Calculated properties

| Crystal | Symmetry | Case | experimental value | Functional | Remark | Calculated band gap [eV] |
|---|---|---|---|---|---|---|
| Ca₂AlBiO₆ | #14 | (010) slab, 5.6 Å film | - | DFT-PBEsol | - | 0.94 |
| InNbO₃ | #148 | - | - | DFT-HSE06 | - | 1.09 |
| Ir₈Rh | - | slab model of the (100) surface, about 8 Å thick ({110} on the underlying cubic axes), with Ni for the outermost Ir | - | DFT-HSE06 | - | 0.00 |
| tin(IV) sulfide (SnS₂) | #166 | atomically thin sheet, 1 layer | SnS2 (P-3m1): band gap 2.27 eV (monolayer) | TASK | - | 2.49 |
| hcp ruthenium metal | #194 | (101̄1) slab, 8.2 Å film | bulk Ru (hexagonal, P63/mmc): band gap 0 eV (a metal, no gap) | HSEsol | - | 0.00 |
| Sc2HfIn3 | P4/mmm | (110) surface, 8.9 Å film | - | r2SCAN+rVV10 | - | 0.00 |
| Mg2RuH6 | Fm-3m | - | - | PBEsol+DMFT | - | 3.25 |
| CaAg₂ZnF₈ | #12 | (010) slab, 6.9 Å film | - | DFT-HSE06 | - | 0.30 |
| rubidium permanganate (RbMnO₄) | #62 | (001) slab, 3.8 Å film | - | DFT-HSE06 | - | 3.75 |
| TaMo6 | R-3m | (0001) surface, 6.4 Å film | - | DFT-r2SCAN | - | 0.00 |
| CaAg₂SnS₄ | #121 | (100) slab, 15.3 Å film | - | sX-LDA | - | 1.89 |
| Pt₂Cu | #63 | - | - | DFT (LDA) | - | 0.00 |
| LiCaCoH6 | F-43m | - | - | HSEsol | - | 4.31 |
| magnesium sulphate (MgSO₄) | #82 | (100) slab, 5.2 Å film | - | HSEsol | - | 7.34 |
| Sn2Ge3C | Imm2 | (100) surface, 7.8 Å film | - | HISS | - | 0.69 |
| Pt₈PdAl₂ | #12 | (001) slab, 17.8 Å film | - | r2SCAN+SOC | - | 0.00 |
| Cs₃Na₅Te₈ | #8 | - | - | SG4 | doubtful: the cells may differ in a second way, such as a distortion that only some of them made, so their differences needn't come from the stated change | 0.53 |
| TaTi₂Fe | #40 | - | - | HISS | - | 0.00 |
| Mn2Rh3Sb | P-3m1 | (11-20) surface, 8.7 Å film | - | DFT-HSE06 | - | 0.00 |
| NbW4Mo5 | P4/mmm | (110) surface, 8.9 Å film | - | AM05 | - | 0.00 |
| CaSb2F12 | P-1 | sheet, 1 layer | - | HSE06+D3 | - | 7.60 |
| MgMnAu₂ | - | slab model of the (110) surface, about 9 Å thick, with Al for the outermost Mg | - | DFT-HSE06 | - | 0.00 |
| Ta₄W | #87 | (100) slab, 3.6 Å film | - | GAM | - | 0.00 |
| ZnInNO | #26 | (010) slab, 11.6 Å film | - | DFT-HSE06 | - | 1.06 |